DFT results

At the LAK on r²SCAN geometries level, an O atom (bonded to 2 In and 1 Ga; 2.76 Å from the defect) at interstitial H (charge -1; as H on metal; nearest metals Zn at 1.7 Å, In at 1.8 Å, Zn at 2.8 Å, Ga at 3.1 Å and In at 3.2 Å) in amorphous indium gallium zinc oxide with an atomic ratio of In:Ga:Zn = 3:1:1 (remark: such values missed their lab check; a learned potential made the glass; usually not the lowest form at this charge) shows a ¹⁷O QCC (C_Q) of 5.32 MHz. According to HSE06 on r²SCAN geometries, an O atom (bonded to 2 In and 2 Zn at 1.93 to 2.30 Å) in amorphous In-Zn oxide (In:Zn = 1:5) (defect-free, quenched sample 6) (remark: such values missed their lab check; a learned potential made the glass) has a ¹⁷O QCC (C_Q) of -2.60 MHz. According to HSE06 on r²SCAN geometries, an O atom (bonded to 1 In and 2 Ga; 3.42 Å from the defect) at interstitial H (charge -1; as H on metal; nearest metals Ga at 1.5 Å, In at 2.3 Å, Ga at 2.3 Å, Ga at 3.5 Å and Ga at 3.5 Å) in non-crystalline In-Ga oxide of metal composition In:Ga = 1:5 (remark: such values missed their lab check; a learned potential made the glass; usually not the lowest form at this charge; includes a lasting rearrangement of the glass) has a ¹⁷O QCC (C_Q) of 5.53 MHz. At the LAK on r²SCAN geometries level, an O atom (bonded to 1 In and 2 Zn; 1.99 Å from the defect) at interstitial H (charge +1; as a hydroxyl; nearest metals Zn at 2.4 Å, Zn at 2.6 Å, In at 2.7 Å, In at 2.9 Å and In at 2.9 Å) in non-crystalline In-Zn oxide of metal composition In:Zn = 2:1 (remark: such values missed their lab check; a learned potential made the glass) shows a ¹⁷O QCC (C_Q) of -4.55 MHz. At the HSE06 on r²SCAN geometries level, an O atom (bonded to 2 In and 2 Ga; 3.77 Å from the defect) at interstitial H (charge -1; as a hydroxyl; nearest metals Zn at 2.3 Å, Zn at 2.4 Å, Zn at 2.6 Å, Ga at 2.8 Å and Ga at 3.5 Å) in amorphous indium gallium zinc oxide with an atomic ratio of In:Ga:Zn = 1:2:1 (remark: such values missed their lab check; a learned potential made the glass; metals trap two of the electrons, and in HSE06 such forms are almost never as stable as charge +1; includes a lasting rearrangement of the glass) shows a ¹⁷O QCC (C_Q) of 3.02 MHz. According to HSE06 on r²SCAN geometries, an O atom (bonded to 2 In and 2 Zn at 1.98 to 2.18 Å) in amorphous indium gallium zinc oxide with an atomic ratio of In:Ga:Zn = 1:1:2 (quenched, defect-free, sample ID 8) (remark: such values missed their lab check; a learned potential made the glass) has a ¹⁷O QCC (C_Q) of -2.52 MHz. According to HSE06 on r²SCAN geometries, an O atom (neighbours In at 2.12 Å (which has 6 O), In at 2.17 Å (5 O), In at 2.17 Å (5 O), In at 2.43 Å (6 O); 3.64 Å from the defect) at an O vacancy holding one H (charge +1; as H on metal; the missing O was bonded to 3 In; nearest metals In at 1.9 Å, In at 2.0 Å, In at 2.1 Å, Zn at 3.5 Å and In at 3.5 Å) in non-crystalline In-Zn oxide of metal composition In:Zn = 5:1 (remark: such values missed their lab check; a learned potential made the glass) has a ¹⁷O QCC (C_Q) of 3.19 MHz and an electric-field-gradient (EFG) asymmetry η of 0.66. At the r²SCAN level, an O atom (bonded to 2 In and 2 Zn at 1.96 to 2.20 Å) in amorphous indium gallium zinc oxide with an atomic ratio of In:Ga:Zn = 2:1:3 (quenched, defect-free, sample ID 5) (remark: such values missed their lab check; a learned potential made the glass) shows a ¹⁷O QCC (C_Q) of -2.39 MHz and an electric-field-gradient (EFG) asymmetry η of 0.22. According to LAK on r²SCAN geometries, an O atom (bonded to 2 In and 1 Ga; 2.53 Å from the defect) at an O vacancy (charge 0; the missing O was bonded to 4 In; nearest metals In at 1.8 Å, In at 2.1 Å, In at 2.3 Å, In at 2.7 Å and Ga at 3.7 Å) in amorphous In-Ga oxide (In:Ga = 2:1) (remark: such values missed their lab check; a learned potential made the glass) has a ¹⁷O QCC (C_Q) of 4.50 MHz. At the HSE06 on r²SCAN geometries level, an O atom (bonded to 1 In and 3 Zn; 2.80 Å from the defect) at an O vacancy holding one H (charge -1; as H on metal; the missing O was bonded to 3 In and 1 Zn; nearest metals In at 1.7 Å, Zn at 1.7 Å, In at 2.1 Å, In at 2.5 Å and Ga at 3.6 Å) in amorphous InGaZnO4 (remark: such values missed their lab check; a learned potential made the glass; it may ionize in a larger cell; metals trap two of the electrons, and in HSE06 such forms are almost never as stable as charge +1) shows a ¹⁷O QCC (C_Q) of 3.30 MHz. At the r²SCAN level, an O atom (bonded to 2 Ga and 1 Zn; 3.17 Å from the defect) at an O vacancy holding one H (charge -1; as H on metal; the missing O was bonded to 2 Ga and 1 Zn; nearest metals Zn at 1.7 Å, Ga at 1.7 Å, Ga at 2.1 Å, Zn at 3.4 Å and Ga at 3.5 Å) in non-crystalline Ga-Zn oxide of metal composition Ga:Zn = 1:1 (remark: such values missed their lab check; a learned potential made the glass; metals trap two of the electrons) shows a ¹⁷O QCC (C_Q) of 5.47 MHz and an electric-field-gradient (EFG) asymmetry η of 0.59. At the r²SCAN level, an O atom (bonded to 1 Ga and 2 Zn at 1.81 to 1.94 Å) in amorphous indium gallium zinc oxide with an atomic ratio of In:Ga:Zn = 5:1:6 (quenched, defect-free, sample ID 6) (remark: such values missed their lab check; a learned potential made the glass) shows a ¹⁷O QCC (C_Q) of 3.91 MHz and an electric-field-gradient (EFG) asymmetry η of 0.56. At the HSE06 on r²SCAN geometries level, an O atom (bonded to 1 Ga and 2 Zn at 1.91 to 1.97 Å) in amorphous indium gallium zinc oxide with an atomic ratio of In:Ga:Zn = 2:1:2 (quenched, defect-free, sample ID 6) (remark: such values missed their lab check; a learned potential made the glass) shows a ¹⁷O QCC (C_Q) of -1.95 MHz. According to LAK on r²SCAN geometries, an O atom (bonded to 2 Ga and 1 Zn; 2.82 Å from the defect) at an O vacancy holding one H (charge +1; as H on metal; the missing O was bonded to 2 Ga and 2 Zn; nearest metals Zn at 1.9 Å, Ga at 1.9 Å, Zn at 2.4 Å, Ga at 2.4 Å and Zn at 3.4 Å) in non-crystalline Ga-Zn oxide of metal composition Ga:Zn = 2:1 (remark: such values missed their lab check; a learned potential made the glass) has a ¹⁷O QCC (C_Q) of 4.94 MHz. At the r²SCAN level, an O atom (bonded to 2 Ga and 1 Zn; 3.80 Å from the defect) at an O vacancy with one H 2.4 Å away (charge -1; as H on metal; the missing O was bonded to 2 Ga and 1 Zn; the metals nearest to the vacant site are Ga at 1.5 Å, Zn at 1.7 Å, Ga at 2.1 Å, Ga at 2.6 Å and Ga at 2.9 Å) in amorphous Ga-Zn oxide (Ga:Zn = 5:1) (remark: such values missed their lab check; a learned potential made the glass; metals trap two of the electrons) shows a ¹⁷O QCC (C_Q) of 5.17 MHz and an electric-field-gradient (EFG) asymmetry η of 0.60. At the r²SCAN level, an O atom (bonded to 4 In; 3.40 Å from the defect) at an O vacancy (charge +2; the missing O was bonded to 4 In; nearest metals In at 2.5 Å, In at 2.5 Å, In at 2.5 Å, In at 2.7 Å and In at 3.5 Å) in amorphous In2O3 (remark: such values missed their lab check; a learned potential made the glass) shows a ¹⁷O QCC (C_Q) of -0.78 MHz and an electric-field-gradient (EFG) asymmetry η of 0.72. According to HSE06 on r²SCAN geometries, an O atom (neighbours Ga at 1.86 Å (which has 5 O), Ga at 1.88 Å (4 O), Ga at 2.01 Å (4 O); 2.1 Å from the defect) at an O vacancy (charge +2; the missing O was bonded to 3 Ga; nearest metals Ga at 1.9 Å, Ga at 2.2 Å, Ga at 2.9 Å, Ga at 3.0 Å and Ga at 3.2 Å) in Ga2O3 in the amorphous phase (remark: such values missed their lab check; a learned potential made the glass; includes a lasting rearrangement of the glass) has a ¹⁷O QCC (C_Q) of 5.33 MHz and an electric-field-gradient (EFG) asymmetry η of 0.41. According to HSE06 on r²SCAN geometries, an O atom (bonded to 1 In and 2 Zn; 3.49 Å from the defect) at interstitial H (charge -1; as H on metal; nearest metals Zn at 1.7 Å, In at 1.9 Å, Zn at 2.9 Å, Zn at 3.3 Å and Zn at 3.4 Å) in non-crystalline In-Zn oxide of metal composition In:Zn = 1:1 (remark: such values missed their lab check; a learned potential made the glass; usually not the lowest form at this charge; includes a lasting rearrangement of the glass) has a ¹⁷O QCC (C_Q) of 5.31 MHz. According to LAK on r²SCAN geometries, an O atom (bonded to 2 In and 1 Ga; 3.53 Å from the defect) at an O vacancy (charge +2; the missing O was bonded to 2 In and 1 Ga; nearest metals In at 1.6 Å, Ga at 2.6 Å, In at 2.6 Å, Ga at 3.1 Å and Ga at 3.6 Å) in non-crystalline In-Ga oxide of metal composition In:Ga = 1:2 (remark: such values missed their lab check; a learned potential made the glass; includes a lasting rearrangement of the glass) has a ¹⁷O QCC (C_Q) of 4.86 MHz. According to LAK on r²SCAN geometries, an O atom (bonded to 4 Ga; 2.57 Å from the defect) at an O vacancy with one H 3.7 Å away (charge -1; as H on metal; the missing O was bonded to 1 In and 2 Ga; the metals nearest to the vacant site are In at 1.5 Å, In at 2.0 Å, In at 2.4 Å, In at 3.3 Å and Ga at 3.3 Å) in amorphous In-Ga oxide (In:Ga = 1:1) (remark: such values missed their lab check; a learned potential made the glass; it may ionize in a larger cell; metals trap two of the electrons, and in HSE06 such forms are almost never as stable as charge +1) has a ¹⁷O QCC (C_Q) of 3.00 MHz. According to HSE06 on r²SCAN geometries, an O atom (bonded to 3 In and 1 Zn; to 2 In and 1 Zn without the defect; 3.75 Å from the defect) at an O vacancy with one H 3.1 Å away (charge -1; as H on metal; the missing O was bonded to 1 Ga and 2 Zn; the metals nearest to the vacant site are Zn at 1.6 Å, Ga at 1.6 Å, Zn at 2.2 Å, Zn at 2.6 Å and In at 3.3 Å) in amorphous indium gallium zinc oxide with an atomic ratio of In:Ga:Zn = 2:1:1 (remark: such values missed their lab check; a learned potential made the glass; the structure isn't a minimum in HSE06; it may ionize in a larger cell; metals trap two of the electrons, and in HSE06 such forms are almost never as stable as charge +1) has a ¹⁷O QCC (C_Q) of -0.90 MHz. According to LAK on r²SCAN geometries, an O atom (bonded to 2 Ga and 2 Zn; 2.64 Å from the defect) at an O vacancy holding one H (charge -1; as H on metal; the missing O was bonded to 1 In and 2 Ga; nearest metals In at 1.8 Å, Ga at 1.8 Å, Ga at 2.4 Å, Zn at 2.8 Å and In at 2.9 Å) in amorphous indium gallium zinc oxide with an atomic ratio of In:Ga:Zn = 2:3:1 (remark: such values missed their lab check; a learned potential made the glass; metals trap two of the electrons, and in HSE06 such forms are almost never as stable as charge +1) has a ¹⁷O QCC (C_Q) of 2.17 MHz. According to r²SCAN, an O atom (bonded to 1 In and 3 Zn at 1.94 to 2.12 Å) in non-crystalline In-Zn oxide of metal composition In:Zn = 1:2 (quenched, defect-free, sample ID 3) (remark: such values missed their lab check; a learned potential made the glass) has a ¹⁷O QCC (C_Q) of -1.58 MHz and an electric-field-gradient (EFG) asymmetry η of 0.30. According to HSE06 on r²SCAN geometries, an O atom (bonded to 3 In; 3.42 Å from the defect) at interstitial H (charge +1; as a hydroxyl; nearest metals Zn at 2.3 Å, Zn at 2.4 Å, In at 2.6 Å, In at 2.8 Å and In at 2.9 Å) in non-crystalline In-Zn oxide of metal composition In:Zn = 1:3 (remark: such values missed their lab check; a learned potential made the glass) has a ¹⁷O QCC (C_Q) of 5.07 MHz.